Simulation summary

Formula	System	Functional	Remark	Result
the reaction Co(CH2CHCH2)* → Co* + CH2CHCH2* on Co/Si-terminated CoSi(100) precovered with 15.4 Si per nm²	1.17 nm² cell	harmonic transition-state theory on r2SCAN+rVV10//rev-vdW-DF2	the same calculation in rev-vdW-DF2 missed its lab check on clean surfaces' barriers; the surface itself rearranges; the layer rearranges into a higher form than its reference, and a lower one may exist; the energy of spin polarization is rev-vdW-DF2's; the slab's lower magnetic state isn't used	log10 of the forward rate constant in s⁻¹ (200 °C) 2.5; log10 of the forward rate constant in s⁻¹ (300 °C) 4.4; log10 of the forward rate constant in s⁻¹ (400 °C) 5.7; log10 of the backward rate constant in s⁻¹ (300 °C, per site at unit coverages) -6.6
the reaction IrO(EtCp)* → IrO* + (EtCp)* on Ir(211)	-	harmonic transition-state theory on optB88-vdW//rev-vdW-DF2	the same calculation in rev-vdW-DF2 missed its lab check on barriers; no saddle, as the path falls straight to the products	log10 of the forward rate constant in s⁻¹ (200 °C) 11.7; log10 of the forward rate constant in s⁻¹ (300 °C) 11.8; log10 of the forward rate constant in s⁻¹ (400 °C) 11.9; log10 of the backward rate constant in s⁻¹ (300 °C, per site at unit coverages) 2.9
reaction of adsorbed Al(CH₃CH(CH₂)CH₃)3 with adsorbed TiF₄ to form adsorbed Al(CH₃CH(CH₂)CH₃)3F and TiF₃ on the Al-terminated (110) surface of γ-TiAl	-	harmonic transition-state theory on rev-vdW-DF2	this method missed its lab check on barriers; a lower path, on which other bonds change too, may exist; a much lower path may exist; further bonds break past the saddle	log10 of the forward rate constant in s⁻¹ (200 °C, per site at unit coverages) -8.3; log10 of the forward rate constant in s⁻¹ (300 °C, per site at unit coverages) -4.3; log10 of the forward rate constant in s⁻¹ (400 °C, per site at unit coverages) -1.5; log10 of the backward rate constant in s⁻¹ (300 °C, per site at unit coverages) -3.8
CH₃CH* → CH₂CH* + H* step on the Si-terminated IrSi(011) slab (axes b < a < c)	-	harmonic transition-state theory on rev-vdW-DF2	this method missed its lab check on barriers	log10 of the forward rate constant in s⁻¹ (200 °C) 3.4; log10 of the forward rate constant in s⁻¹ (300 °C) 5.1; log10 of the forward rate constant in s⁻¹ (400 °C) 6.3; log10 of the backward rate constant in s⁻¹ (300 °C, per site at unit coverages) 5.4
the reaction CH3N(C)CH2CN(CH)CH3* → CH3N(C)CH2C* + CH3NCH* on Ni(111)	-	harmonic transition-state theory on optB88-vdW//rev-vdW-DF2	the same calculation in rev-vdW-DF2 missed its lab check on barriers	log10 of the forward rate constant in s⁻¹ (200 °C) 7.8; log10 of the forward rate constant in s⁻¹ (300 °C) 8.7; log10 of the forward rate constant in s⁻¹ (400 °C) 9.4; log10 of the backward rate constant in s⁻¹ (300 °C, per site at unit coverages) 1.7
CH₃C(CH₂)C(CH₂)CH₂ + O → CH₃C(CH)C(CH₂)CH₂ + OH reaction with all species adsorbed on Ru(101̄5)	-	harmonic transition-state theory on optB88-vdW//rev-vdW-DF2	the same calculation in rev-vdW-DF2 missed its lab check on barriers	log10 of the forward rate constant in s⁻¹ (200 °C, per site at unit coverages) -4.9; log10 of the forward rate constant in s⁻¹ (300 °C, per site at unit coverages) -1.7; log10 of the forward rate constant in s⁻¹ (400 °C, per site at unit coverages) 0.5; log10 of the backward rate constant in s⁻¹ (300 °C, per site at unit coverages) 0.3
surface step cyclo[CH(SiCl₂)CHCHCHCH]* → (Cp)* + SiCl₂* on the Ru/Si-terminated CsCl-type RuSi(110) surface	-	harmonic transition-state theory on rev-vdW-DF2	this method missed its lab check on barriers	log10 of the forward rate constant in s⁻¹ (200 °C) 2.8; log10 of the forward rate constant in s⁻¹ (300 °C) 4.6; log10 of the forward rate constant in s⁻¹ (400 °C) 5.9; log10 of the backward rate constant in s⁻¹ (300 °C, per site at unit coverages) 6.9
the reaction SiH3SiH2SiH2* → SiH2SiH2* + SiH3* on Si-terminated Mo3Si(110)	-	harmonic transition-state theory on optB88-vdW//rev-vdW-DF2	the same calculation in rev-vdW-DF2 missed its lab check on barriers; an adsorbate has partly split	log10 of the forward rate constant in s⁻¹ (200 °C) 9.8; log10 of the forward rate constant in s⁻¹ (300 °C) 10.2; log10 of the forward rate constant in s⁻¹ (400 °C) 10.6
reaction Ru(C₂H₅)F₄* + H* → RuF₄* + C₂H₆* on Al-terminated RuAl(100)	-	harmonic transition-state theory on r2SCAN+rVV10//rev-vdW-DF2	the same calculation in rev-vdW-DF2 missed its lab check on barriers; the saddle is only one stage's, and another may be higher; a much lower path may exist; DFT didn't follow the whole path	log10 of the forward rate constant in s⁻¹ (200 °C, per site at unit coverages) -0.3; log10 of the forward rate constant in s⁻¹ (300 °C, per site at unit coverages) 2.0; log10 of the forward rate constant in s⁻¹ (400 °C, per site at unit coverages) 3.6; log10 of the backward rate constant in s⁻¹ (300 °C, per site at unit coverages) -2.7
the reaction Rh(acac)(CO)2* + O* → Rh(CO)2* + CH3C(O)2CHC(CH3)O* on Rh(111)	acac: acetylacetonate	harmonic transition-state theory on rev-vdW-DF2	this method missed its lab check on barriers; the saddle is only one stage's, and another may be higher; DFT didn't follow the whole path	log10 of the forward rate constant in s⁻¹ (200 °C, per site at unit coverages) -4.2; log10 of the forward rate constant in s⁻¹ (300 °C, per site at unit coverages) -1.2; log10 of the forward rate constant in s⁻¹ (400 °C, per site at unit coverages) 1.0; log10 of the backward rate constant in s⁻¹ (300 °C, per site at unit coverages) 8.9
splitting of chemisorbed AlH₂Br into adsorbed AlH₂ and a bromine adatom on Al-terminated Al₃Ta(110)	-	harmonic transition-state theory on r2SCAN+rVV10//rev-vdW-DF2	the same calculation in rev-vdW-DF2 missed its lab check on barriers	log10 of the forward rate constant in s⁻¹ (200 °C) 5.6; log10 of the forward rate constant in s⁻¹ (300 °C) 6.9; log10 of the forward rate constant in s⁻¹ (400 °C) 7.8; log10 of the backward rate constant in s⁻¹ (300 °C, per site at unit coverages) 11.1; log10 of the reaction probability per collision from the gas (300 °C) 0.0
COOH* → CO₂* + H* step on the Si-terminated PtSi(011) slab (axes b < a < c)	-	harmonic transition-state theory on rev-vdW-DF2	this method missed its lab check on barriers	log10 of the forward rate constant in s⁻¹ (200 °C) 5.9; log10 of the forward rate constant in s⁻¹ (300 °C) 6.8; log10 of the forward rate constant in s⁻¹ (400 °C) 7.5; log10 of the backward rate constant in s⁻¹ (300 °C, per site at unit coverages) 1.9
the reaction CH3N(CH)CHCN(CH2)CH3* + O* → CH3N(C)CHCN(CH2)CH3* + OH* on Co(0001)	-	harmonic transition-state theory on r2SCAN+rVV10//rev-vdW-DF2	the same calculation in rev-vdW-DF2 missed its lab check on barriers; its magnetic state may differ from rev-vdW-DF2's; close to its periodic image, so may depend on the cell's size	log10 of the forward rate constant in s⁻¹ (200 °C, per site at unit coverages) 0.9; log10 of the forward rate constant in s⁻¹ (300 °C, per site at unit coverages) 3.0; log10 of the forward rate constant in s⁻¹ (400 °C, per site at unit coverages) 4.6; log10 of the backward rate constant in s⁻¹ (300 °C, per site at unit coverages) 1.3
elementary step SiBrI₃* + * → SiI₃* + Br* on tetragonal MoSi₂(112) with Si termination	-	harmonic transition-state theory on RPBE//rev-vdW-DF2	the reactant is unbound in this method, so this means little	log10 of the forward rate constant in s⁻¹ (200 °C) 11.7; log10 of the forward rate constant in s⁻¹ (300 °C) 11.9; log10 of the forward rate constant in s⁻¹ (400 °C) 12.1
splitting of chemisorbed SiH₂I₂ into adsorbed SiHI₂ and a hydrogen adatom on Si-terminated NbSi₂(101̄2)	-	harmonic transition-state theory on optB88-vdW//rev-vdW-DF2	the same calculation in rev-vdW-DF2 missed its lab check on barriers; an adsorbate has partly split; it probably has a faster way to split; no saddle, as the path falls straight to the products; further bonds break past the saddle	log10 of the forward rate constant in s⁻¹ (200 °C) 10.0; log10 of the forward rate constant in s⁻¹ (300 °C) 10.5; log10 of the forward rate constant in s⁻¹ (400 °C) 10.9
splitting of chemisorbed CO₂ into adsorbed CO and an oxygen adatom on Al-terminated Al₃Ti(110)	-	harmonic transition-state theory on optB88-vdW//rev-vdW-DF2	the same calculation in rev-vdW-DF2 missed its lab check on barriers	log10 of the forward rate constant in s⁻¹ (200 °C) 12.8; log10 of the forward rate constant in s⁻¹ (300 °C) 12.9; log10 of the forward rate constant in s⁻¹ (400 °C) 13.0; log10 of the backward rate constant in s⁻¹ (300 °C, per site at unit coverages) -2.1; log10 of the reaction probability per collision from the gas (300 °C) 0.0
the reaction CHNH* → HCN* + H* on Si-terminated MnP-type RhSi(011) (axes b < a < c)	-	harmonic transition-state theory on optB88-vdW//rev-vdW-DF2	the same calculation in rev-vdW-DF2 missed its lab check on barriers	log10 of the forward rate constant in s⁻¹ (200 °C) -0.7; log10 of the forward rate constant in s⁻¹ (300 °C) 1.7; log10 of the forward rate constant in s⁻¹ (400 °C) 3.4; log10 of the backward rate constant in s⁻¹ (300 °C, per site at unit coverages) 4.9
OC(O)CC(O)CFO* → OC(O)CC(O)CO* + F* on Cu(111)	-	harmonic transition-state theory on optB88-vdW//rev-vdW-DF2	the same calculation in rev-vdW-DF2 missed its lab check on barriers; a lower path, on which other bonds change too, may exist	log10 of the forward rate constant in s⁻¹ (200 °C) 1.7; log10 of the forward rate constant in s⁻¹ (300 °C) 3.8; log10 of the forward rate constant in s⁻¹ (400 °C) 5.3; log10 of the backward rate constant in s⁻¹ (300 °C, per site at unit coverages) 6.8
the reaction SiH3N(CH3)2* → SiH2N(CH3)2* + H* on Ni/Si-terminated NiSi(111) precovered with 2.6 Si per nm²	1.16 nm² cell	harmonic transition-state theory on optB88-vdW//rev-vdW-DF2	the same calculation in rev-vdW-DF2 missed its lab check on clean surfaces' barriers; the saddle is mainly another motion than the bond's breaking; may be too fast, as any rise to the separated fragments isn't counted	log10 of the forward rate constant in s⁻¹ (200 °C) 7.5; log10 of the forward rate constant in s⁻¹ (300 °C) 8.4; log10 of the forward rate constant in s⁻¹ (400 °C) 9.0; log10 of the reaction probability per collision from the gas (300 °C) -2.0
reaction TiCpCl3* + H* → TiCl3* + CpH* on Si-terminated C49-TiSi2(021) (axes a < c < b)	-	harmonic transition-state theory on r2SCAN+rVV10//rev-vdW-DF2	the same calculation in rev-vdW-DF2 missed its lab check on barriers; only an estimate, as no saddle converged	log10 of the forward rate constant in s⁻¹ (200 °C, per site at unit coverages) -4.2; log10 of the forward rate constant in s⁻¹ (300 °C, per site at unit coverages) -1.1; log10 of the forward rate constant in s⁻¹ (400 °C, per site at unit coverages) 1.0
W(CO)₆ + O → W(CO)₅ + CO₂ reaction with all species adsorbed on W(110)	-	harmonic transition-state theory on r2SCAN+rVV10//rev-vdW-DF2	the same calculation in rev-vdW-DF2 missed its lab check on barriers; a lower minimum lies just before the saddle; DFT didn't follow the whole path	log10 of the forward rate constant in s⁻¹ (200 °C, per site at unit coverages) 12.2; log10 of the forward rate constant in s⁻¹ (300 °C, per site at unit coverages) 12.2; log10 of the forward rate constant in s⁻¹ (400 °C, per site at unit coverages) 12.1
reaction Mo((CH3)3CN)2(N(CH3)2)2(NH3)* → Mo((CH3)3CN)2(HN(CH3)2)(N(CH3)2)(NH2)* on Mo/N-terminated β-Mo2N(001)	-	harmonic transition-state theory on optB88-vdW//rev-vdW-DF2	the same calculation in rev-vdW-DF2 missed its lab check on barriers; the program warned about an electronic state; only an estimate, as no saddle converged; further bonds break past the saddle	log10 of the forward rate constant in s⁻¹ (200 °C) 1.8; log10 of the forward rate constant in s⁻¹ (300 °C) 3.7; log10 of the forward rate constant in s⁻¹ (400 °C) 5.1; log10 of the backward rate constant in s⁻¹ (300 °C) 3.3
reaction Ni(CH3CH(CH3)NCHCHNC(CH3)CH3)(iPr-dad)* → Ni(iPr-dad)* + CH3CH(CH3)NCHCHNC(CH3)CH3* on Al/Ni-terminated NiAl(110)	iPr-dad: 1,4-diisopropyl-1,4-diazabutadiene	harmonic transition-state theory on rev-vdW-DF2	this method missed its lab check on barriers; the barrier may be far too high, as the path may not begin at the reactant's lowest pose	log10 of the forward rate constant in s⁻¹ (200 °C) 2.7; log10 of the forward rate constant in s⁻¹ (300 °C) 4.4; log10 of the forward rate constant in s⁻¹ (400 °C) 5.6; log10 of the backward rate constant in s⁻¹ (300 °C, per site at unit coverages) -0.1
HCOOH* + F* → HCOO* + HF* on Mo(110) predosed to 10.7 F per nm²	slab area 1.12 × 10⁻¹⁴ cm² per cell	harmonic transition-state theory on r2SCAN+rVV10//rev-vdW-DF2	the same calculation in rev-vdW-DF2 missed its lab check on clean surfaces' barriers; the layer rearranges into a higher form than its reference, and a lower one may exist; the layer has a lower arrangement that the search missed	log10 of the forward rate constant in s⁻¹ (200 °C, per site at unit coverages) 7.7; log10 of the forward rate constant in s⁻¹ (300 °C, per site at unit coverages) 8.6; log10 of the forward rate constant in s⁻¹ (400 °C, per site at unit coverages) 9.2
elementary step SiHN(C(CH₃)(NCH₃))(CH₃)* → SiH* + Me-amd* over Ni-terminated δ-Ni₂Si(100) in the b < a < c setting	Me-amd: N,N'-dimethylacetamidinate	harmonic transition-state theory on optB88-vdW//rev-vdW-DF2	the same calculation in rev-vdW-DF2 missed its lab check on barriers	log10 of the forward rate constant in s⁻¹ (200 °C) 6.0; log10 of the forward rate constant in s⁻¹ (300 °C) 7.2; log10 of the forward rate constant in s⁻¹ (400 °C) 8.0; log10 of the backward rate constant in s⁻¹ (300 °C, per site at unit coverages) 8.6
Ir(CH₂CHCH)(CO)₃(a) → Ir(CO)₃(a) + CH₂CHCH(a), IrAl(110), Al/Ir termination	-	harmonic transition-state theory on r2SCAN+rVV10//rev-vdW-DF2	the same calculation in rev-vdW-DF2 missed its lab check on barriers	log10 of the forward rate constant in s⁻¹ (200 °C) 8.1; log10 of the forward rate constant in s⁻¹ (300 °C) 8.8; log10 of the forward rate constant in s⁻¹ (400 °C) 9.2; log10 of the backward rate constant in s⁻¹ (300 °C, per site at unit coverages) 5.6
reaction chd* → cyclo[CH2CHCHCHCHCH]* + H* on N/Ti-terminated TiN(100)	chd: 1,3-cyclohexadiene	harmonic transition-state theory on rev-vdW-DF2	this method missed its lab check on barriers	log10 of the forward rate constant in s⁻¹ (200 °C) 2.9; log10 of the forward rate constant in s⁻¹ (300 °C) 4.5; log10 of the forward rate constant in s⁻¹ (400 °C) 5.7; log10 of the backward rate constant in s⁻¹ (300 °C, per site at unit coverages) 5.7; log10 of the reaction probability per collision from the gas (300 °C) -5.7
bond cleavage in Ta(NH₃)F₄* yielding Ta(NH₃)F₃* + F* on ε-TaN(101̄1) terminated by N atoms	-	harmonic transition-state theory on r2SCAN+rVV10//rev-vdW-DF2	the same calculation in rev-vdW-DF2 missed its lab check on barriers; the barrier may be too low, as DFT didn't follow the whole path	log10 of the forward rate constant in s⁻¹ (200 °C) 9.5; log10 of the forward rate constant in s⁻¹ (300 °C) 10.1; log10 of the forward rate constant in s⁻¹ (400 °C) 10.5; log10 of the backward rate constant in s⁻¹ (300 °C, per site at unit coverages) 5.8
reaction Co(CH3NC(CH3)NCH2)(Me-amd)* → Co(Me-amd)* + CH3NC(CH3)NCH2* on Al/Co-terminated CoAl(110)	Me-amd: N,N'-dimethylacetamidinate	harmonic transition-state theory on rev-vdW-DF2	this method missed its lab check on barriers; only an estimate, as no saddle converged	log10 of the forward rate constant in s⁻¹ (200 °C) 6.6; log10 of the forward rate constant in s⁻¹ (300 °C) 7.5; log10 of the forward rate constant in s⁻¹ (400 °C) 8.1; log10 of the backward rate constant in s⁻¹ (300 °C, per site at unit coverages) 6.8
the reaction CH2CCHC* → CHCCHC* + H* on Al-terminated θ-CuAl2(001)	-	harmonic transition-state theory on RPBE//rev-vdW-DF2	the surface itself rearranges	log10 of the forward rate constant in s⁻¹ (200 °C) 1.3; log10 of the forward rate constant in s⁻¹ (300 °C) 3.4; log10 of the forward rate constant in s⁻¹ (400 °C) 4.9; log10 of the backward rate constant in s⁻¹ (300 °C, per site at unit coverages) 9.5
CH₃NH₂(a) → CH₃(a) + NH₂(a), RhAl(110), Al/Rh termination	-	harmonic transition-state theory on optB88-vdW//rev-vdW-DF2	the same calculation in rev-vdW-DF2 missed its lab check on barriers	log10 of the forward rate constant in s⁻¹ (200 °C) -7.1; log10 of the forward rate constant in s⁻¹ (300 °C) -3.6; log10 of the forward rate constant in s⁻¹ (400 °C) -1.2; log10 of the backward rate constant in s⁻¹ (300 °C, per site at unit coverages) -3.3; log10 of the reaction probability per collision from the gas (300 °C) -11.1